LDA gives a (1 1 0)-oriented surface of TiRuNiAl [#99] (4.3 Å thick film) a work function φ of 4.78 eV.
PBEsol predicts that the (11-20) surface of α-LiAlO2 [R-3m] (5.6 Å film) has an EA of 2.47 eV.
PBE+D3(BJ) gives CaMg2I6 [#12] a G_H of 9.45 GPa, a VRH Young's modulus of 23.73 GPa and a Hill-averaged Poisson ratio of 0.256.
WC predicts that a neutral Ni monovacancy (VNi) in LiNiAl2 [#225] (32-atom cell, μ_i = μ_i(pure element)) (remark: doubtful: it includes the strain energy of another functional's geometry) has a formation enthalpy of 2.54 eV.
rev-vdW-DF2 predicts that an atomically thin sheet of GeIn2Te4 [#166] (2 monolayers) has a density of states within about 0.2 eV of the Fermi energy of 0.265 states/eV per atom.
Experimentally, Li (Im-3m) has a work function of 2.91 eV. PBE predicts that a (1 1 0)-oriented surface of bcc lithium (14.6 Å thick film) has a work function φ of 3.22 eV.
In the lab, InSb (zinc blende, F-43m) shows a work function of 4.77 eV. PBEsol predicts that a (0 1 0)-oriented surface of indium antimonide (InSb) [#59] (17.5 Å thick film) has a work function φ of 4.17 eV.
PBEsol gives a (001) film of TiRuSi (about 7 Å thick (on the ordered crystal's own axes), with Al for the outermost Si) a work function φ of 3.41 eV.
r2SCAN gives a (1 1 0)-oriented surface of t-lanthanum vanadate (10.5 Å thick film) a surface energy σ of 0.76 J m-2.
r2SCAN+D3(BJ) predicts that an atomically thin sheet of orthorhombic antimony selenide [#62] (1-layer slab) has a m_e* of 0.15 m_e.
MACE-MPA-0+D3(BJ) (machine-learned potential) predicts that an atomically thin sheet of HfZrS2Se2 [#8] (1-layer slab) has a formation energy per atom of -1.41 eV per atom.
PBE predicts that a neutral Si vacancy in willemite-II Si3N4 [I-43d] (28-atom cell, N-rich) (remark: doubtful) has a formation enthalpy of 7.92 eV.
PBE gives a (1 1 0)-oriented surface of Ge2N2O [#44] (11.8 Å thick film) a nearest-neighbor distance averaged over all atoms of 1.801 Å, a height difference between the highest and lowest nuclei in the film of 10.08 Å and a separation of the closest pair of atoms of 1.748 Å.
HSE06 gives a (0 0 1)-oriented surface of gamma-stannous fluoride [#92] (8.2 Å thick film) a calculated minimum vertical band gap of 5.290 eV.
vdW-DF2 predicts that the (11-20) surface of Ga2NP [P3m1] (3.6 Å film) has an ionization energy of 5.53 eV.
PBE gives cobalt monoboride (CoB) [#62] a DOS(E_F) of 0.105 states/eV per atom.